Task: estimate the HISS result for V_O with SH added, near the amorphous Al2O3/amorphous InGaZnO4 interface (d_int = 0.6 Å (in a-Al2O3, from interface #1)) (remark: one site in one model; a lower structure may be missing; the passivant doesn't stay bonded at the defect; includes a wider rearrangement of the stack; an unsure charge correction; not checked against measurements).
Answer: binding energy (positive if bound) relative to a free SH radical (Fermi level at the VBM of amorphous InGaZnO4) 3.96 eV

Q: What does harmonic transition-state theory on rev-vdW-DF2 give for the splitting of surface-bound ZnF into adsorbed zinc and fluorine atoms on Ir(111) (remark: this method missed its lab check on barriers)?
A: The log10 of the forward rate constant in s⁻¹ (200 °C) is 3.1, the log10 of the forward rate constant in s⁻¹ (300 °C) is 4.5, the log10 of the forward rate constant in s⁻¹ (400 °C) is 5.6 and the log10 of the backward rate constant in s⁻¹ (300 °C, per site at unit coverages) is 11.9.

Q: What does PBEsol on HSE06 geometries give for a defect pair of a Si substitutional on Ga and a Ga vacancy (Si_Ga–V_Ga) in β-gallia (C2/m, monoclinic) (charge -1, spin 1/2, on the Ga site with 4 O at a mean 1.84 Å and the Ga site with 4 O at a mean 1.84 Å, about Cs symmetry, nucleus: O with 3 Ga at 2.01 to 2.07 Å, with the most spin) (remark: this charge is never the stable one)?
A: The isotropic ¹⁷O hyperfine coupling a is -24.2 MHz, the axial ¹⁷O hyperfine coupling b (A∥ = a + 2b) is -88.3 MHz, the quadrupole coupling eQVzz/h of ¹⁷O is -8.02 MHz and the net spin on the atom (in its Voronoi cell) is 0.599 electrons.

Task: estimate the r2SCAN+rVV10 result for (3-aminopropyl)triethoxysilane adsorbed on amorphous SiO2 with 4.1 F per nm² (coverage 0.69 per nm², intact) (remark: one small patch, and a learned potential made the glass; the surface is metastable, as it has a lower form).
Answer: deformation energy of the surface 1.53 eV, deformation energy of the adsorbate 0.25 eV, interaction energy of the deformed adsorbate and surface -3.07 eV and nonlocal dispersion term of the adsorption energy -0.73 eV